First-principles data

r2SCAN predicts that the 108 O atoms in amorphous In-Ga oxide (In:Ga = 1:1) (defect-free, quenched sample 5) (remark: such values missed their lab check; a learned potential made the glass) has a mean size of the quadrupole coupling C_Q of ¹⁷O (over all) of 4.38 MHz, a mean size of the quadrupole coupling C_Q of ¹⁷O (over the 80 bonded to 3 metals) of 4.92 MHz and a mean size of the quadrupole coupling C_Q of ¹⁷O (over the 27 bonded to 4 metals) of 2.85 MHz.
HSE06 on r2SCAN geometries gives amorphous InGaO_x (In/Ga = 1/2) (pristine structure) (remark: such values missed their lab check; a learned potential made the glass) a mean size of the quadrupole coupling C_Q of ¹⁷O (mean over 8 quenched samples) of 4.67 MHz, a mean size of the quadrupole coupling C_Q of ¹⁷O (lowest of 8 quenched samples) of 4.47 MHz, a mean size of the quadrupole coupling C_Q of ¹⁷O (highest of 8 quenched samples) of 5.00 MHz, a scatter (1σ) of the mean size of the quadrupole coupling C_Q of ¹⁷O (over 8 quenched samples) of 0.18 MHz, a mean size of the quadrupole coupling C_Q of ⁷¹Ga (mean over 8 quenched samples) of 17.6 MHz and a mean size of the quadrupole coupling C_Q of ⁷¹Ga (lowest of 8 quenched samples) of 16.4 MHz.
r2SCAN gives the 102 O atoms in amorphous phase of In-Ga-Zn-O with 1:4:1 cation stoichiometry (defect-free quenched configuration #5) (remark: such values missed their lab check; a learned potential made the glass) a mean size of the quadrupole coupling C_Q of ¹⁷O (over all) of 4.68 MHz, a mean size of the quadrupole coupling C_Q of ¹⁷O (over the 78 bonded to 3 metals) of 5.20 MHz and a mean size of the quadrupole coupling C_Q of ¹⁷O (over the 24 bonded to 4 metals) of 3.00 MHz.
HSE06 on r2SCAN geometries gives the 108 O atoms in non-crystalline Ga2O3 (defect-free quenched configuration #6) (remark: such values missed their lab check; a learned potential made the glass) a mean size of the quadrupole coupling C_Q of ¹⁷O (over all) of 5.32 MHz, a mean size of the quadrupole coupling C_Q of ¹⁷O (over the 4 bonded to 2 metals) of 5.38 MHz, a mean size of the quadrupole coupling C_Q of ¹⁷O (over the 97 bonded to 3 metals) of 5.50 MHz and a mean size of the quadrupole coupling C_Q of ¹⁷O (over the 7 bonded to 4 metals) of 2.73 MHz.
r2SCAN gives amorphous InGaO_x (In/Ga = 3/1) (pristine structure) (remark: such values missed their lab check; a learned potential made the glass) a mean size of the quadrupole coupling C_Q of ¹⁷O (mean over 8 quenched samples) of 3.46 MHz, a mean size of the quadrupole coupling C_Q of ¹⁷O (lowest of 8 quenched samples) of 3.13 MHz, a mean size of the quadrupole coupling C_Q of ¹⁷O (highest of 8 quenched samples) of 3.68 MHz, a scatter (1σ) of the mean size of the quadrupole coupling C_Q of ¹⁷O (over 8 quenched samples) of 0.18 MHz, a mean size of the quadrupole coupling C_Q of ⁷¹Ga (mean over 8 quenched samples) of 16.2 MHz and a mean size of the quadrupole coupling C_Q of ⁷¹Ga (lowest of 8 quenched samples) of 14.5 MHz.
HSE06 on r2SCAN geometries gives the 90 O atoms in amorphous InZnO_x (In/Zn = 1/1) (defect-free quenched configuration #7) (remark: such values missed their lab check; a learned potential made the glass) a mean size of the quadrupole coupling C_Q of ¹⁷O (over all) of 3.04 MHz, a mean size of the quadrupole coupling C_Q of ¹⁷O (over the 21 bonded to 3 metals) of 4.79 MHz and a mean size of the quadrupole coupling C_Q of ¹⁷O (over the 69 bonded to 4 metals) of 2.51 MHz.